Sn3GeTe4 (space group Pm-3m) / PET-MAD-S 1.6 (machine-learned potential) / heat of formation -0.19 eV per atom
InP, (110) film, about 12 Å thick, with Sb for the outermost P / DFT (LDA) / EA 4.09 eV
PbAl2SnO6 (space group R3) / DFT (LDA) / directional harmonic mean hole mass ⟨1/mh*⟩⁻¹ 1.783 m_e
hafnium titanate (HfTiO₄) (space group #109), (110) facet, 7.1 Å thick film / DFT-PBEsol / EA 5.05 eV
Cu2ZnSnSSe3 (space group P1) / DFT-PBEsol / a-axis lattice constant 5.589 Å / lattice constant b 5.592 Å / length of lattice vector c 6.835 Å / crystallographic density Dx 5.512 g cm⁻³ / mean nearest-neighbor separation 2.344 Å / avg. distance from Se to its 4 NNs 2.458 Å
bulk Janus 3R-MoSSe, 2D form, number of layers: 2 / PW91 (remark: doubtful) / EA 4.90 eV
As2 Ba1 Pd2 (space group #123), neutral palladium-site vacancy (V_Pd), supercell size: 30 atoms / DFT (r2SCAN) (remark: doubtful) / density of states within about 0.4 eV of the Fermi energy 0.323 states/eV per atom
Cs2TiCl4Br2 (space group Imm2), (110) surface, 6.0 Å film / DFT-PBE / theoretical VBM–CBM gap 1.93 eV
B2 SiCo, (110) facet, 13.8 Å thick film / DFT (r2SCAN) / net magnetic moment μ 0.40 Bohr magnetons per atom
HfW2TiO8 (space group Cmmm) / PET-MAD-S 1.6 (machine-learned potential) (remark: without LO-TO splitting) / highest-frequency Γ mode without LO–TO splitting 785 1/cm
Nb2 S5 Se3 Sn2 (space group #8) / rev-vdW-DF2 (remark: doubtful: the average over energy may be far from the value at the Fermi level itself, and can even change the other way) / density of states within about 0.4 eV of the Fermi energy 0.367 states/eV per atom
BaSeO3 (space group P21/m), (010) surface, 11.3 Å film / DFT-PBEsol / EA 2.69 eV